DFT results

Calculations on C interstitial at the (112) coherent twin boundary in niobium metal (Im-3m, no. 229) (with an in-plane translation away from the ideal structure) with r²SCAN (remark: not checked against measurements; may be too low, as whole planes slid; may not be converged with the cell's size) yield a segregation energy (on the lowest site in the fault, negative if bound) of 0.007 eV.
With HSE06 on r2SCAN geometries, we obtain for Be substituting for Al at the I1 intrinsic stacking fault on (0001) in aluminum nitride (P6_3mc, no. 186) (q = -1) (remark: not checked against measurements) a segregation energy (on the site nearest the fault plane, negative if bound, from the side of the polar fault on which the guest's energy is lower) of 0.273 eV and a segregation energy (on the lowest site near the fault, negative if bound, from the side of the polar fault on which the guest's energy is lower) of 0.004 eV.
Calculations on Ga-site Zr at the (111) ISF in gallium(III) phosphide (F-43m, no. 216) (q = +1) with r2SCAN (VASP) (remark: not checked against measurements; uncertain by about 0.005 eV from the potential step across the fault) yield a segregation energy (on the site nearest the fault plane, negative if bound, from the side of the polar fault on which the guest's energy is lower) of -0.151 eV.
Calculations on Ru substituting for Mo at the (112) coherent twin boundary in molybdenum (Im-3m, no. 229) with PBEsol on r2SCAN geometries (remark: not checked against measurements) yield a segregation energy (on the site nearest the fault plane, negative if bound) of -0.392 eV and a segregation energy (on the lowest site near the fault, negative if bound) of -0.438 eV.
Calculations on Al substituting for one Rh atom in the first layer of the Rh(110) surface with RPBE on rescaled rev-vdW-DF2 geometries (remark: the same calculation in rev-vdW-DF2 missed its lab check on pure metals; reference state: run without spin, though it may be magnetic) yield a segregation energy (from the like site 5.2 Å deep, negative if this site is favored) of -0.22 eV.
Calculations on interstitial He at the intrinsic stacking fault on (111) in C (Fd-3m) (charge 0) with HSE06 on r2SCAN geometries (VASP) (remark: not checked against measurements) yield a segregation energy (on the lowest site in the fault, negative if bound) of -1.432 eV.
With r²SCAN, we obtain for O interstitial at the (111) coherent twin boundary in iridium (Fm-3m, no. 225) (remark: not checked against measurements) a segregation energy (on the lowest site in the fault, negative if bound) of -0.033 eV.
Calculations on In-site C at the (111) ISF in indium(III) phosphide (F-43m, no. 216) (q = +1) with r2SCAN (VASP) (remark: not checked against measurements; uncertain by about 0.005 eV from the potential step across the fault) yield a segregation energy (on the site nearest the fault plane, negative if bound, from the side of the polar fault on which the guest's energy is lower) of 0.032 eV and a segregation energy (on the lowest site near the fault, negative if bound, from the side of the polar fault on which the guest's energy is lower) of -0.027 eV.
Calculations on S on Sb's site at the intrinsic stacking fault on (111) in GaSb (F-43m) (charge +1) with PBEsol on r2SCAN geometries (remark: not checked against measurements) yield a segregation energy (on the site nearest the fault plane, negative if bound, from the side of the polar fault on which the guest's energy is lower) of -0.010 eV.
Calculations on Sc on Al's site at the antiphase boundary on (110) in IrAl (Pm-3m) (with a shift of 1/2[1-11], after sliding sideways from the ideal structure) with RPBE on r2SCAN geometries (remark: not checked against measurements) yield a segregation energy (on the site nearest the fault plane, negative if bound) of 0.092 eV.
Calculations on Si-site B at the (111) ISF in silicon carbide (F-43m, no. 216) (q = -1) with PBEsol on rescaled r2SCAN geometries (VASP) (remark: not checked against measurements; uncertain by about 0.01 eV from the potential step across the fault) yield a segregation energy (on the site nearest the fault plane, negative if bound, from the side of the polar fault on which the guest's energy is lower) of 0.124 eV and a segregation energy (on the lowest site near the fault, negative if bound, from the side of the polar fault on which the guest's energy is lower) of -0.004 eV.
With PBEsol on r2SCAN geometries, we obtain for Be substituting for In at the (111) coherent twin boundary in indium(III) arsenide (F-43m, no. 216) (rotational twin, charge state -1) (remark: not checked against measurements) a segregation energy (on the site nearest the fault plane, negative if bound, from the side of the polar fault on which the guest's energy is lower) of 0.036 eV and a segregation energy (on the lowest site near the fault, negative if bound, from the side of the polar fault on which the guest's energy is lower) of 0.001 eV.
With HSE06 on r2SCAN geometries, we obtain for interstitial Cu at the prismatic stacking fault on (11-20) in GaN (P63mc) (with a shift of 1/2[1-101], charge +1) (remark: not checked against measurements) a segregation energy (on the lowest site in the fault, negative if bound) of -2.427 eV.
Calculations on In in place of one Co atom 0.7 Å below the Si-terminated CoSi2(111) surface (In relaxes off the site) with r2SCAN+rVV10 on rescaled rev-vdW-DF2 geometries (remark: the same calculation in rev-vdW-DF2 missed its lab check on pure metals; the thin clean slab is slightly more stable with its upper planes slid; reference state: metastable, as a structure with a displaced host atom lies lower) yield a segregation energy (from the like site 3.8 Å deep, negative if this site is favored) of -2.77 eV.
With PBEsol on rescaled r2SCAN geometries (VASP), we obtain for In substituting for Si at the (111) coherent twin boundary in silicon (Fd-3m, no. 227) (q = -1) (remark: not checked against measurements) a segregation energy (on the site nearest the fault plane, negative if bound) of -0.065 eV.
With PBEsol on rescaled r2SCAN geometries (VASP), we obtain for Ag-site Si at the (111) ISF in elemental silver (Fm-3m, no. 225) (remark: not checked against measurements) a segregation energy (on the site nearest the fault plane, negative if bound) of -0.059 eV.
Calculations on Sb in place of one Rh atom 0.5 Å below the Si-terminated MnP-type RhSi(011) surface (axes b < a < c, Sb relaxes off the site) with RPBE on rescaled rev-vdW-DF2 geometries (remark: the same calculation in rev-vdW-DF2 missed its lab check on pure metals; metastable, as the impurity lies lower away from the site; reference state: a whole plane shifted sideways, so it may depend on the slab's size; reference state: metastable, as a structure with a displaced host atom lies lower) yield a segregation energy (from the like site 3.3 Å deep, negative if this site is favored) of -1.97 eV.
Calculations on C substituting for B at the (111) coherent twin boundary in boron nitride (F-43m, no. 216) (rotational twin, charge state +1) with r²SCAN (remark: not checked against measurements) yield a segregation energy (on the site nearest the fault plane, negative if bound, from the side of the polar fault on which the guest's energy is lower) of 0.075 eV and a segregation energy (on the lowest site near the fault, negative if bound, from the side of the polar fault on which the guest's energy is lower) of -0.021 eV.
Calculations on substitutional Cu at a top-layer Si site of the Si-terminated ZrSi2(021) surface (axes c < a < b) with r2SCAN+rVV10 on rescaled rev-vdW-DF2 geometries (remark: the same calculation in rev-vdW-DF2 missed its lab check on pure metals; reference state: run without spin, though it may be magnetic) yield a segregation energy (from the like site 5.6 Å deep, negative if this site is favored) of 0.35 eV.
Calculations on Cu-site Y at the (111) ISF in copper (Fm-3m, no. 225) with PBEsol on r2SCAN geometries (remark: not checked against measurements) yield a segregation energy (on the site nearest the fault plane, negative if bound) of -0.081 eV.
Calculations on Cd substituting for Zn at the (111) coherent twin boundary in zinc telluride (F-43m, no. 216) (rotational twin, charge state 0) with PBEsol on r2SCAN geometries (remark: not checked against measurements) yield a segregation energy (on the site nearest the fault plane, negative if bound) of -0.013 eV.
With r²SCAN, we obtain for Ge_Au at the unstable stacking fault along the 1/6[11-2] slip path on (111) in gold (Fm-3m, no. 225) (remark: not checked against measurements) a segregation energy (on the site nearest the fault plane, negative if bound) of -0.054 eV and a change in the fault energy per 1% of sites (estimated for a dilute random solution) of -2.3 mJ/m².
Calculations on B interstitial at the (112) coherent twin boundary in tantalum metal (Im-3m, no. 229) (with an in-plane translation away from the ideal structure) with RPBE on r2SCAN geometries (remark: not checked against measurements; may be too low, as whole planes slid; may not be converged with the cell's size) yield a segregation energy (on the lowest site in the fault, negative if bound) of -0.534 eV.
Calculations on As-site O at the (111) ISF in gallium(III) arsenide (F-43m, no. 216) (q = +1) with r2SCAN (VASP) (remark: not checked against measurements; uncertain by about 0.005 eV from the potential step across the fault) yield a segregation energy (on the site nearest the fault plane, negative if bound, from the side of the polar fault on which the guest's energy is lower) of -0.031 eV and a segregation energy (on the lowest site near the fault, negative if bound, from the side of the polar fault on which the guest's energy is lower) of -0.032 eV.
With r²SCAN, we obtain for interstitial H at the I2 stacking fault on (0001) in Ti (P63/mmc) (remark: not checked against measurements) a segregation energy (on the lowest site in the fault, negative if bound) of -0.276 eV.
Calculations on W occupying the Ru site at the (110) glide plane, sheared to the top of the [001] slip barrier, in ruthenium aluminide (Pm-3m, no. 221) with RPBE on r2SCAN geometries (remark: not checked against measurements; the straight path's top, though a path that relaxes sideways is lower) yield a segregation energy (on the site nearest the fault plane, negative if bound) of -0.085 eV and a segregation energy (on the lowest site near the fault, negative if bound) of -0.074 eV.
With PBEsol on r2SCAN geometries, we obtain for bismuth on the nitrogen site at the (10-10) inversion domain boundary (IDB*) in indium(III) nitride (P6_3mc, no. 186) (q = 0) (remark: not checked against measurements) a segregation energy (on the site nearest the fault plane, negative if bound) of 0.082 eV and a segregation energy (on the lowest site near the fault, negative if bound) of -0.028 eV.
With r2SCAN+rVV10 on rescaled rev-vdW-DF2 geometries, we obtain for substitutional P at the Ir site 0.6 Å below the Si-terminated IrSi(011) surface (shortest axis b, longest axis c, phosphorus relaxes out of the lattice site) (remark: the same calculation in rev-vdW-DF2 missed its lab check on pure metals; reference state: a whole plane shifted sideways, so it may depend on the slab's size) a segregation energy (from the like site 3.5 Å deep, negative if this site is favored) of -1.15 eV.
With RPBE on rescaled rev-vdW-DF2 geometries, we obtain for N in place of one Ti atom 0.2 Å below the TiN(100) surface (off-site relaxation of N) (remark: the same calculation in rev-vdW-DF2 missed its lab check on pure metals; metastable, as the impurity lies over 1 eV lower away from the site; reference state: run without spin, though it may be magnetic) a segregation energy (from the like site 4.2 Å deep, negative if this site is favored) of -0.82 eV.
Calculations on Cd_W at the unstable stacking fault along the 1/2[1-11] slip path on (110) in tungsten (Im-3m, no. 229) with PBEsol on r2SCAN geometries (remark: not checked against measurements; the reference site may not be converged) yield a segregation energy (on the site nearest the fault plane, negative if bound) of -0.875 eV.
Calculations on As_Ru at the unstable stacking fault along the 1/3[-12-10] slip path on (10-10) in ruthenium metal (P6_3/mmc, no. 194) with RPBE on r2SCAN geometries (remark: not checked against measurements) yield a segregation energy (on the site nearest the fault plane, negative if bound) of -0.634 eV and a segregation energy (on the lowest site near the fault, negative if bound) of -0.793 eV.
With PBEsol on rescaled r2SCAN geometries (VASP), we obtain for W substituting for Al at the (111) antiphase boundary in scandium trialuminide (Pm-3m, no. 221) (displacement vector 1/2[1-10]) (remark: not checked against measurements) a segregation energy (on the site nearest the fault plane, negative if bound) of -0.044 eV and a segregation energy (on the lowest site near the fault, negative if bound) of -0.913 eV.